Simulation summary

TaVO5 (P21/m), -3% biaxial strain in the (010) plane | DFT (r2SCAN) | longest distance from Ta to its first shell of neighbours 2.176 Å | strain normal to the (010) plane 2.300 %
LiNbO3 (lithium niobate) (P4mm, #99) | DFT (PBEsol) (remark: doubtful: the cells may differ in a second way, such as a distortion that only some of them made, so their differences needn't come from the stated change) | calculated band gap 1.8 eV; vs measured: LiNbO3 (R3c): optical gap = 3.7 eV (298 K)
PtMnO4 (Cmmm, #65) | rVV10 (remark: doubtful: it includes the strain energy of another functional's geometry) | energy of formation -1.3 eV/atom
AgCu5Cl6 (P3m1), +0.75% uniaxial strain along [11-20] | PET-OMat-S+D3(BJ) (machine-learned potential) | volume 20 Å³/atom